Formula, System, Theory, Remark, Result
Si(100)-(2×1):F with one F on each dimer atom, "etch step (*O)2(*SiF)SiF + F(g) → (*O)(*SiF)SiF2 + *O• (F• breaking the Si-O back bond, from the Si side; O inserted in two of its back bonds), A = 1.18 nm² per surface cell", rev-vdW-DF2//r2SCAN+rVV10, not checked against measurements; other bonds change too, reaction energy referenced to the separated reactants -4.61 eV
cleavage of HCl* to Cl* + H* on Mo(110) with a preadsorbed O adlayer of areal density 10.7 nm⁻², lateral cell area: 1.12 nm², optB88-vdW//rev-vdW-DF2, not checked against measurements; an adsorbed state may be short-lived; the layer rearranges into a lower form than its reference; the layer has a lower arrangement that the search missed, reaction energy for separately adsorbed reactants and products -1.63 eV
a-SiO2 with OH:Si = 1:6 (Si36O75H6 cell), "reaction Si-O + H2 → Si-H + H-O of one molecule with one Si-O bond, 3 typical bonds, averaged", r2SCAN+rVV10, this method missed its lab check on reaction energies; the glass is a bond-switching model, "energy of reaction from the separated gas molecule and glass, negative when energetically favored 1.38 eV"
the reaction AlH3Br* → AlH2Br* + H* on W(110), -, r2SCAN+rVV10//rev-vdW-DF2, this method puts whole depositions too far uphill, reaction energy for separately adsorbed reactants and products -0.30 eV
Ta(NH)Br* + HBr* formation from Ta(HBr)(NH)Br* on the (10-11) plane of ε-TaN with a terminating N layer, -, r2SCAN+rVV10//rev-vdW-DF2, this method puts whole depositions too far uphill, reaction energy for separately adsorbed reactants and products -0.43 eV
the reaction CH3CNHCH* → CH3CNHC* + H* on Ru(0001), -, RPBE//rev-vdW-DF2, not checked against measurements, reaction energy for separately adsorbed reactants and products -0.04 eV
reaction AlCpI* → AlI* + (Cp)* on Al/Rh-terminated RhAl(110), -, RPBE//rev-vdW-DF2, this method puts whole depositions too far uphill, reaction energy for separately adsorbed reactants and products -0.12 eV
a-HfO2 with a surface OH coverage of 6.7 per nm², "reaction HfCl4 → HfCl3* + Cl* at a full inhibitor layer of 2,2,6,6-tetramethyl-3,5-heptanedione (enol) (bound by Hthd + OH* → C11H19O2* + H2O; 1.7 per nm²), slab cell with a surface area of 1.19 nm²", HSE06-D3(BJ)//r2SCAN+rVV10, not checked against measurements; in the adsorbed product the ligand only bridges to the surface; one patch of a glass that a learned potential made, "reaction energy to the adsorbed products, relative to the separated reactants -1.03 eV"
H/Si0.5Ge0.5(100)-(2×1) at a coverage of one H on each dimer atom, "etch step (*Si)Si(OH)3 + H2O(g) → *SiH + Si(OH)4(g) (H2O breaking the last Si-Si back bond; once the site has reacted with 2 H2O), Si–O = 1.63/1.64/1.65 Å and Si–Si = 2.36 Å at the reacting Si before scission of its 2.36 Å bond, 1.22 nm² supercell", rev-vdW-DF2//r2SCAN+rVV10, not checked against measurements; may include the relief of strain in an etched pit; one random arrangement of the alloy, reaction energy from separated reactants to separated products -0.98 eV; energy of the adsorbed products relative to the separated reactants -1.41 eV; desorption energy of the gas-phase product 0.42 eV
α-cristobalite SiO2(101) with 4.9 single silanols per nm², "reaction O-AlEt2* + H → O-AlEt(CH2CH2)* + H2 (hydrogen abstraction by a radical; following O-H* + AlEt3 → O-AlEt2* + C2H6; the grafted Al is bonded to one O and one OH of the surface), 1.63 nm² cell", r2SCAN+rVV10, not checked against measurements, "reaction energy from separated reactants to separated products -0.41 eV; ΔE (separated reactants → adsorbed products, before desorption) -0.44 eV; desorption energy of the gas-phase product 0.03 eV"
amorphous WO3 with 4.1 OH per nm² (a model of tungsten's native oxide), "reaction RuCpEt(CO)2 → Ru(C5H5)(CO)2* + Et* (RuCpEt(CO)2 = dicarbonyl(cyclopentadienyl)(ethyl)ruthenium), 1.46 nm² cell", r2SCAN+rVV10, not checked against measurements; one patch of a glass that a learned potential made, "reaction energy to the adsorbed products, relative to the separated reactants -0.09 eV"
CH2C(CH)CH* → CHC(CH)CH* + H* on the Si-terminated (10-11) surface of hexagonal MoSi2, -, RPBE//rev-vdW-DF2, not checked against measurements, reaction energy for separately adsorbed reactants and products 0.22 eV
the reaction Al(acac)Cl2* → AlCl2* + acac* on Al/Ir-terminated IrAl(110), acac: acetylacetonate, rev-vdW-DF2, this method puts whole depositions too far uphill, reaction energy for separately adsorbed reactants and products 0.51 eV
the reaction SiHI3* → SiI3* + H* on Si-terminated CoSi2(111), -, optB88-vdW//rev-vdW-DF2, not checked against measurements, reaction energy for separately adsorbed reactants and products -0.97 eV
reaction Ti(N(CH3)2)(NH3)* → Ti(HN(CH3)2)(NH2)* on N/Ti-terminated TiN(100), -, r2SCAN+rVV10//rev-vdW-DF2, this method puts whole depositions too far uphill, reaction energy for separately adsorbed reactants and products -0.09 eV
MoI2(a) + H(a) → MoI(a) + HI(a) step on a β-Mo2N(001) slab with both Mo and N in the terminating layer, -, optB88-vdW//rev-vdW-DF2, this method puts whole depositions too far uphill; the program warned about an electronic state, reaction energy for separately adsorbed reactants and products 2.20 eV
amorphous Al2O3 with 7.2 OH per nm², "reaction O-H* + Mo(PhEt)2 → O-Mo(PhEt)(PhEt·H)* (Mo(PhEt)2 = bis(ethylbenzene)molybdenum) at a full inhibitor layer of bis(dimethylamino)dimethylsilane (bound by SiMe2(NMe2)2 + H* → SiC4H12N* + C2H7N; 1.8 per nm²), less one molecule per cell,, 1.11 nm² cell", HSE06-D3(BJ)//r2SCAN+rVV10, not checked against measurements; one patch of a glass that a learned potential made; the slab has a lower form, "reaction energy to the adsorbed products, relative to the separated reactants -0.12 eV"
reaction Al(acac)(CH3)* → Al(acac)* + CH3* on Co(0001), acac: acetylacetonate, RPBE//rev-vdW-DF2, this method puts whole depositions too far uphill, reaction energy for separately adsorbed reactants and products -0.77 eV
"surface reaction cyclo[CH(SiH2)CHCHCHCH](ads) → cyclo[CH(SiH)CHCHCHCH](ads) + H(ads) on PtSi(011) (Si termination, b < a < c setting)", -, rev-vdW-DF2, not checked against measurements, reaction energy for separately adsorbed reactants and products -0.21 eV
the reaction CHC* → CH* + C* on Al/Ni-terminated NiAl(110), -, optB88-vdW//rev-vdW-DF2, not checked against measurements, reaction energy for separately adsorbed reactants and products 0.31 eV
breakdown of CCHCHCHCC already adsorbed on rhodium (111) into CCHCHCHC* and adsorbed C, -, r2SCAN+rVV10//rev-vdW-DF2, not checked against measurements; the slab's lower magnetic state isn't used, reaction energy for separately adsorbed reactants and products -0.67 eV
CH3NH2(a) → CH3(a) + NH2(a) at the Si-terminated NbSi2(10-12) surface, -, optB88-vdW//rev-vdW-DF2, not checked against measurements; the surface itself rearranges, reaction energy for separately adsorbed reactants and products -1.32 eV
reaction Ti(Cp)* → Ti* + (Cp)* on Al-terminated Al3Ti(110), -, RPBE//rev-vdW-DF2, this method puts whole depositions too far uphill, reaction energy for separately adsorbed reactants and products 2.13 eV
Si2N2O (amorphous), "reaction Si-N + H2 → Si-H + H-N of one molecule with one Si-N bond, one typical site, r(Si–N) = 1.75 Å, CN of attacked Si = 1 O + 3 N, CN of leaving N = 3 Si, θ(Si–N–Si) = 119°, 132° from the reacting bond", rev-vdW-DF2 on r2SCAN+rVV10 geometries, the same calculation in r2SCAN+rVV10 missed its lab check on reaction energies; a learned potential made the glass, "energy of reaction from the separated gas molecule and glass, negative when energetically favored 1.82 eV"
"hydroxylated ZrO2(-111) in the monoclinic phase, with 4.5 bridging OH/nm²", "reaction [C4H9S]* + Ru(EtCp)2 → EtCp* + [C4H9S]Ru(EtCp)* (Ru(EtCp)2 = bis(ethylcyclopentadienyl)ruthenium) at a full inhibitor layer of butanethiol (bound by BuSH + OH* → C4H9S* + H2O; 3.0 per nm²), less one molecule per cell,, slab cell with a surface area of 1.33 nm²", r2SCAN+rVV10, not checked against measurements; the separated products may be too high, reaction energy from the separated reactants to the separated products 2.88 eV
Ti(CH3)Cl3_ads → Ti(CH3)Cl2_ads + Cl_ads on silicon-terminated TiSi2(111) with the C54 structure, -, optB88-vdW//rev-vdW-DF2, this method puts whole depositions too far uphill; a pose that displaces a surface atom is lower, reaction energy for separately adsorbed reactants and products 0.36 eV
CCCHCHO* + O* → CCCHCO* + OH* on Cu(111), -, optB88-vdW//rev-vdW-DF2, not checked against measurements, reaction energy for separately adsorbed reactants and products 0.38 eV
hydrogenated amorphous silicon-carbon alloy (a-SiC:H) with 42 at.% H (model composition Si40C44H60), "reaction Si-C + HF → Si-F + H-C of one molecule with one Si-C bond, at one 1.91 Å bond picked for a low product, with the attacked Si bonded to 1 H and 3 C, and the leaving C to 1 H and 3 Si at angles of 101°, 103° and 131° to the bond", rev-vdW-DF2 on r2SCAN+rVV10 geometries, the same calculation in r2SCAN+rVV10 missed its lab check on reaction energies; the glass is a bond-switching model, "energy of reaction from the separated gas molecule and glass, negative when energetically favored -1.90 eV"
reaction AlH2(iPr-amd)* → AlH2* + iPr-amd* on Al-terminated θ-CuAl2(001), "iPr-amd: N,N'-diisopropylacetamidinate", optB88-vdW//rev-vdW-DF2, this method puts whole depositions too far uphill, reaction energy for separately adsorbed reactants and products 0.06 eV
breakdown of CCHCHC(C)O already adsorbed on iridium (211) into CCHCHCO* and adsorbed C, -, rev-vdW-DF2, not checked against measurements, reaction energy for separately adsorbed reactants and products -0.11 eV
Al(CH3)2Cl(a) → Al(CH3)Cl(a) + CH3(a) at the Al-terminated Al3Ta(110) surface, -, optB88-vdW//rev-vdW-DF2, this method puts whole depositions too far uphill, reaction energy for separately adsorbed reactants and products 0.23 eV